According to TASK, RbNaCdS2 (I-4m2) has a hole mass (harmonic mean over directions) of 1.316 m_e.
At the PBEsol level, Pb4ZnS3Se2 (I4mm) (remark: doubtful: the gap is so narrow that the bands may be inverted) shows a hole mass (harmonic mean over directions) of 0.735 m_e.
According to r2SCAN+rVV10, Y2AlInBr8 (P-1) has a hole mass (harmonic mean over directions) of 0.633 m_e.
At the r2SCAN+SOC level, In2Al2AsSb3 (P-4m2) shows a hole mass (harmonic mean over directions) of 0.101 m_e.
According to PBEsol+D3, Au2ZnSiSe2Te2 (C2) (remark: doubtful) has a hole mass (harmonic mean over directions) of 0.683 m_e.
At the LDA level, NbPtTl (F-43m) shows a hole mass (harmonic mean over directions) of 0.200 m_e.
According to mBEEF, LiTaOsGe (F-43m) has a hole mass (harmonic mean over directions) of 0.463 m_e.
At the PBEsol level, AuCuSc2Te4 (I-42m) shows a hole mass (harmonic mean over directions) of 0.821 m_e.
At the r2SCAN+D3(BJ)-ATM level, CdSiS3 (R-3) shows a hole mass (harmonic mean over directions) of 0.657 m_e.
According to WC, Mg2CdZnTe4 (Pmm2) has a hole mass (harmonic mean over directions) of 0.308 m_e.
At the LDA level, SrYAgSe3 (Cmcm) shows a hole mass (harmonic mean over directions) of 0.341 m_e.
At the GLLB-SC level, BePbZn2S4 (I-42m) shows a hole mass (harmonic mean over directions) of 0.571 m_e.